The (110) surface of GaPr<sub>3</sub>Ge<sub>3</sub> [Imm2] was studied in r²SCAN, where its specific surface energy equals 0.91 J/m^2.